Calculated properties

Within transition-state theory on r2SCAN+rVV10 (no better than guessing on published processes), the initial uptake of (1-ethyl-1,4-cyclohexadiene)(ethylbenzene)ruthenium after the inhibitor butylphosphonic acid (100 Pa; a full layer wherever it stays) on clean Ru(0001) vs. methylated amorphous SiO2 as a proxy for SiOCH, with Si-CH3 and OH densities of 2.8 and 1.4 nm⁻² (precursor pressure of 10 Pa) (remark: this method missed its lab check on sticking probabilities; first steps on ideal surfaces, not a film's selectivity; one patch of a glass that a learned potential made; the limits are for a further step that takes 1 s or no time; the slab may have a lower form; this approach missed its lab check on selectivity; uptake on Ru(0001) may be too low; uptake on SiOCH may be too low) is found to have a lower limit of log_10[R_uptake(Ru(0001))/R_uptake(SiOCH)] at 150 °C of -59.1, a lower limit of log_10[R_uptake(Ru(0001))/R_uptake(SiOCH)] at 250 °C of -47.4, an upper bound on log10 of the uptake-rate ratio, Ru(0001) to SiOCH, at 150 °C of -56.1 and an upper bound on log10 of the uptake-rate ratio, Ru(0001) to SiOCH, at 250 °C of -42.4.